Crystal & Space group & System & Theory & Remark & Static dielectric constant \\
\hline
CdBe2S2Se & Imm2 & -0.8% uniaxial strain along [100] & DFT (r2SCAN) & - & 8.8 \\
orthorhombic ZrSn$_2$C$_3$ & Imm2 & - & DFT-PBEsol & doubtful & 16.9 \\
monoclinic PbCd$_2$SeS$_2$ & Cm & - & DFT (r2SCAN) & - & 10.8 \\
cubic spinel cadmium indate & - & - & DFT (r2SCAN) & - & 10.3 \\
RbRhS2 & P-3m1 & - & DFT (r2SCAN) & - & 10.8 \\
rhombohedral Lu$_2$ZnTiO$_6$ & R-3 & on the lattice of La2ZnTiO6 & DFT-PBEsol & - & 41.8 \\
orthorhombic Ca$_2$Mg$_2$AsSe$_2$Cl & Imm2 & - & DFT-PBEsol & - & 28.4 \\
tetragonal CdZn$_4$STe$_4$ & I-4 & on the lattice of MgZn4STe4 & DFT (r2SCAN) & - & 10.6 \\
tetragonal Cs$_4$Na$_3$LiSe$_4$ & I-42m & - & DFT-PBEsol & - & 9.6 \\
tetragonal MgCd$_2$Be$_2$Te$_5$ & I-4m2 & +1.12% shear strain between [001] and [110] & DFT (r2SCAN) & - & 9.5 \\
monoclinic Sr$_4$Te$_2$BrCl$_3$ & Cm & - & DFT-PBEsol & - & 9.4 \\
orthorhombic indium arsenate & Cmmm & - & DFT (r2SCAN) & doubtful & 17.0 \\
CsYIn2I4Br2 & P1 & - & DFT (r2SCAN) & doubtful: this method may have relaxed the cell to another structure than the given one & 11.6 \\
RbHI2 & I4/mcm & - & DFT-PBEsol & - & 8.0 \\
ZnHfO3 & R3c & on the lattice of ZnGeO3 & DFT (r2SCAN) & - & 12.9 \\
wurtz-stannite Ag$_2$ZnSiS$_4$ & - & -2% biaxial strain in the (001) plane & DFT-PBEsol & - & 9.2 \\